Crystal; Space group; System; Functional; Remark; Result
S3 Sc5 Si2; Cmmm; -; r2SCAN meta-GGA; -; bulk elastic modulus 105 GPa
LiInPb2; P4/mmm; (212) surface; r2SCAN meta-GGA; -; workfunction 3.83 eV
Pb1 Ra1 Si1; Pmn21; -; r2SCAN meta-GGA; -; volume per atom 36.9 Å3/atom
Al1 B8 Li2 Zr1; P6/mmm; -; r2SCAN meta-GGA; -; computed band-gap energy 0.00 eV
RbZnInAs2; Pnma; -; HSE06+D3; -; heat of formation -0.47 eV/atom
Ge2V2O7; C2/c; -; r2SCAN+U; -; "theoretical density 4.26 g/cm³; energy relative to competing phases 58 meV per atom"
w-BN; P63mc; carriers: holes; a thermal average over PBEsol's bands (fitted to HSE06's, with spin-orbit coupling); -; m*h,cond (HSE06 bands) 0.917 m_0
Ba4 Ga2 Lu1 O10 Y1; P-1; -; r2SCAN meta-GGA; -; bulk elastic modulus 84 GPa
Be1 Ga4 Mn2 Mo3 O16 Zn1(01-12) slab; P3m1; -; r2SCAN meta-GGA; may be polar; γ_surf 1.44 J m⁻²
Ga2 Hf1 Zn1(101) slab; P4/mmm; -; DFT (PBEsol); -; workfunction 4.14 eV
Li2VTe2; R-3m; -; r2SCAN with the gap of HSE06, with independent particles; -; "imaginary refractive index k of the film at 193 nm 1.86; film refractive index at 193 nm 2.22"
Al4 As1 Ga1 Sb4; I-4; -; MPB, on r2SCAN with the gap of HSE06; -; minimum center-to-center spacing of two waveguides at a wavelength of 1310 nm 921 nm